Simulation summary

We ran PBEsol on Cd2MgPd [#123] and found that its calculated band gap is 0.00 eV. When RhS14Ti3V4 [#1] is calculated with HSE06, the calculated band gap is 0.78 eV. When MgScO(BO3) [Pmc21] is calculated with HSE06, the calculated band gap is 5.32 eV. When silver metagermanate (Ag2GeO3) [#87] is calculated with HSE06, the calculated band gap is 1.71 eV. Measurements on Ag2GeO3 (phase not stated) find a band gap of 1.8 eV. We ran HSE06 on scandium(III) molybdate (Sc2Mo3O12) [#13] and found that its calculated band gap is 4.09 eV. When CsGaSe2 [C2/c] is calculated with HSE06, the calculated band gap is 3.47 eV. When Zr3CuN [Cmcm] is calculated with r²SCAN, the calculated band gap is 0.00 eV. We ran HSE06 on ilmenite-type MgSnO3 [R-3] and found that its calculated band gap is 4.55 eV. Measurements on MgSnO3 (phase not stated) find an optical gap of 3.38 eV (film, direct allowed, spray-deposited from 1:1 Mg:Sn solution, annealed at 500 C, Tauc plot). When Ca2HfO4 [Pbca] is calculated with r²SCAN, the calculated band gap is 4.94 eV. We ran HSE06 on LiNaO [#129] and found that its calculated band gap is 5.10 eV. We ran HSE06 on As3La3N2Zn3 [#59] and found that its calculated band gap is 0.58 eV. We ran r²SCAN on Fe2SiV [#131] and found that its calculated band gap is 0.00 eV. We ran HSE06 on HfO4Th [#15] and found that its calculated band gap is 6.45 eV. When NiPd2Tc3 [#194] is calculated with r²SCAN, the calculated band gap is 0.00 eV. When Rb3BiO [Cm] is calculated with HSE06, the calculated band gap is 1.24 eV. When AlTaO4 [C2/m] is calculated with r²SCANh, the calculated band gap is 5.58 eV. We ran G0W0 with spin-orbit coupling on Hf4O12Rb4Sn [#164] and found that its calculated band gap is 5.91 eV. When HgCd3Se4 [P-43m] is calculated with r²SCAN+rVV10, the calculated band gap is 0.54 eV. We ran HSE06 on SrCaSiO4 [Pnma] and found that its calculated band gap is 5.72 eV. When Ba4C9Sr2 [#12] is calculated with r²SCAN, the calculated band gap is 0.52 eV. We ran HSE06 on Hf5O19W3 [#2] and found that its calculated band gap is 3.65 eV. We ran HSE06 on TlAg2Zn2(AsO4)3 [C2/c] and found that its calculated band gap is 1.64 eV. We ran HSE06 on AlCaLi2LuMgN4 [#14] and found that its calculated band gap is 2.84 eV. When SbTe2F6 [P-1] is calculated with G0W0 with spin-orbit coupling, the calculated band gap is 2.29 eV.